Simulation summary

Ge (100) with an epitaxial SrHfO3 overlayer, with 4 added O atoms
functional: r²SCAN+rVV10
remark: an idealized interface; not checked against measurements
static (relaxed-ion) inverse interfacial capacitance: 8.4 m²/F
relaxed-ion EOT penalty: 2.9 angstrom

Ni (100) (Fm-3m) with a HfO2 (100) (Pca2_1) overlayer
functional: r²SCAN+rVV10
remark: an idealized interface; this method failed its lab check
static (relaxed-ion) inverse interfacial capacitance: 0.9 m²/F
relaxed-ion EOT penalty: 0.3 angstrom

Si (111) with a CaF2 overlayer
functional: r²SCAN+rVV10
remark: an idealized interface; not checked against measurements
static (relaxed-ion) inverse interfacial capacitance: 9.0 m²/F
relaxed-ion EOT penalty: 3.1 angstrom

Nb (110) (Im-3m) with a ZrO2 (110) (Fm-3m) (distorted by relaxation) overlayer
functional: r²SCAN+rVV10
remark: it rests on a soft mode; an idealized interface; this method failed its lab check
static (relaxed-ion) inverse interfacial capacitance: 0.4 m²/F
relaxed-ion EOT penalty: 0.1 angstrom

Pd (110) (Fm-3m) with a LaScO3 (100) (Pnma) overlayer
functional: r²SCAN+rVV10
remark: an idealized interface; this method failed its lab check
static (relaxed-ion) inverse interfacial capacitance: 0.6 m²/F
relaxed-ion EOT penalty: 0.2 angstrom

Mo (111) (Im-3m) with an YOF (01-12) (R-3m) overlayer
functional: r²SCAN+rVV10
remark: an idealized interface; this method failed its lab check
static (relaxed-ion) inverse interfacial capacitance: -1.2 m²/F
relaxed-ion EOT penalty: -0.4 angstrom

Ag (100) (Fm-3m) with a LaOF (001) (P4/nmm) overlayer
functional: r²SCAN+rVV10
remark: an idealized interface; this method failed its lab check
static (relaxed-ion) inverse interfacial capacitance: 0.7 m²/F
relaxed-ion EOT penalty: 0.3 angstrom

NbN (100) (Fm-3m) with a HfO2 (111) (Fm-3m) (distorted by relaxation) overlayer
functional: r²SCAN+rVV10
remark: it rests on a soft mode; an idealized interface; this method failed its lab check
static (relaxed-ion) inverse interfacial capacitance: -2.0 m²/F
relaxed-ion EOT penalty: -0.7 angstrom